[SevenNet-l3i5 (machine-learned potential)] orthorhombic Ge₃Se₃SnTe in Amm2, No. 38 (remark: without LO-TO splitting): highest phonon wavenumber at q = 0 (without LO–TO splitting) = 178 cm⁻¹
[DFT (PBEsol)] rhombohedral Ru₂W₃ in R-3m, No. 166 (remark: without LO-TO splitting): highest phonon wavenumber at q = 0 (without LO–TO splitting) = 238 cm⁻¹